HfZrV2Si2Ge2 (Pmm2), superlattice, 1/1 stacking by GGA-PBEsol → formation energy from the elements -0.37 eV atom⁻¹
MoGeSi (I4mm) by LDA → formation energy from the elements -0.36 eV atom⁻¹
FePt2Ni (P4/mmm) by RPBE (remark: doubtful: it includes the strain energy of another functional's geometry) → formation energy from the elements -0.22 eV atom⁻¹
In6AsPSb4 (P3m1), superlattice, 1/1 stacking by PET-OMAD-S (machine-learned potential) → formation energy from the elements -0.08 eV atom⁻¹
TaNbCN (Pmm2), superlattice, 3/3 stacking by MACE-MPA-0 (machine-learned potential) → formation energy from the elements -0.64 eV atom⁻¹
FeCoPtNi (Pmmm) by GGA-PBEsol → formation energy from the elements -0.13 eV atom⁻¹
Li4Ag2BiSb (P-4m2), superlattice, 1/1 stacking by GGA-PBEsol → formation energy from the elements -0.42 eV atom⁻¹
Sn2STe (Pm) by GGA-PBE → formation energy from the elements -0.31 eV atom⁻¹
BaSrZrTiO6 (Pmm2), superlattice, 2/2 stacking by GGA-PBEsol → formation energy from the elements -3.28 eV atom⁻¹
Ga2TeSe, sheet by LDA (remark: doubtful: it includes the strain energy of another functional's geometry) → formation energy from the elements -0.35 eV atom⁻¹
AlInGa2Sb4 (P2221), superlattice, 2/2 stacking by GGA-PBEsol → formation energy from the elements 0.01 eV atom⁻¹
HfZrTi2N4 (Cm), 1 + 1 superlattice by MACE-MPA-0 (machine-learned potential) → formation energy from the elements -1.74 eV atom⁻¹